DFT results

LiSrN (P42/mmc) | r2SCAN+rVV10 | bulk modulus: 59 GPa
pyroxmangite (manganese metasilicate) | r2SCAN+U (remark: the magnetic order is undecided) | net magnetic moment: 0.0 μB per atom
Ga2Si2O7 (C2/c), carriers: electrons | HSE06 with spin-orbit coupling where it matters, over all directions | mean electron effective mass: 0.41 electron masses
Ti2Ni-type Mg2Pd | r2SCAN meta-GGA | shear modulus: 32 GPa | Young's modulus: 84 GPa
cubic lanthanum oxide | HSE06 hybrid DFT | calculated band gap: 4.9 eV [measured: La2O3 (C-form, Ia-3): optical gap 5.6 eV (film, onset of strong absorption, UV absorption edge)]
Pd20Sb7 (R-3), (11-23) surface | r2SCAN+rVV10 | work function: 4.8 eV
Hf7SnO16 (P1) | r2SCAN meta-GGA | volume: 12 Å³ per atom
NaBiCl4 (sodium tetrachlorobismuthate) (P2/c) | r2SCAN meta-GGA | shear modulus: 8 GPa | Young's modulus: 22 GPa
Cu2GaTe3 (Cc) | r2SCAN+rVV10 | bulk modulus: 60 GPa
Ag2CdGeSeS3 (Cm) | r2SCAN meta-GGA | formation energy: -0.4 eV per atom
iseite (Mn2Mo3O8), neutral vacancy on the molybdenum sublattice | r2SCAN meta-GGA | change of the net moment by a vacancy: 2 μB
LiCuIn2Te4 (I-4) | the study of doping limits (r2SCAN+rVV10, against HSE06's band edges) | n-type doping limit below the conduction-band bottom: 0.53 eV | p-type doping limit above the valence-band top: 0.08 eV